Computed values

intermetallic Ba3Bi5 (space group Fdd2, #43) by Meep, on r²SCAN+rVV10 => contrast of the reticle's dense line/space pattern 93.6 %, mask-induced best-focus difference between two pitches 13.3 nm
intermetallic Ba2NiZn (space group Amm2, #38) by Meep, on r²SCAN+rVV10 => contrast of the reticle's dense line/space pattern 95.8 %, mask-induced best-focus difference between two pitches 15.7 nm
intermetallic Ca4Au (space group C2/m, #12) by Meep, on r²SCAN => contrast of the reticle's dense line/space pattern 94.8 %, mask-induced best-focus difference between two pitches 14.4 nm
BaAu3Ga4 (space group P4/mmm) by Meep, on r²SCAN => contrast of the reticle's dense line/space pattern 94.4 %, mask-induced best-focus difference between two pitches 13.1 nm